DFT results

With PBEsol ΔSCF on r2SCAN+rVV10 geometries, we obtain for an Al atom (in C4H10AlO; bonded to O and C, and to 2 O of the surface) of the adsorbed product of the step O-H* + AlMe2(OiPr) → O-AlMe(OiPr)* + CH4 on hydroxylated α-Al2O3(0001), with 15.3 bridging OH per nm² (coverage 0.73 per nm²) (remark: its lab check passed, but had no case like this; the product may have lower forms) an EB(Al 2p3/2) − EB(substrate Al 2p3/2) of -0.03 eV.